DFT results

When the Ruddlesden-Popper phase Sr3Ti2O7 with 2 La-for-Sr and 2 Na-for-Sr substitutions per 2 formula units (lowest arrangement found, stress-free, space group Cc) is calculated with r2SCAN+rVV10 (remark: not checked against measurements), the average Na bond length is 2.650 angstrom, the smallest nearest-neighbor distance around Na is 2.469 angstrom, the effective co-ordination number of sodium is 8, the maximum Na displacement from the ideal position is 0.12 angstrom, the average La bond length is 2.631 angstrom and the smallest nearest-neighbor distance around La is 2.453 angstrom.
When NaTaO3 in its perovskite form (stress-free, space group Pnma) is calculated with r2SCAN+rVV10 (remark: not checked against measurements), the average Na bond length is 2.517 angstrom, the smallest nearest-neighbor distance around Na is 2.357 angstrom, the effective co-ordination number of sodium is 7.7, the maximum Na displacement from the ideal position is 0.17 angstrom, the average Ta bond length is 1.979 angstrom and the smallest nearest-neighbor distance around Ta is 1.978 angstrom.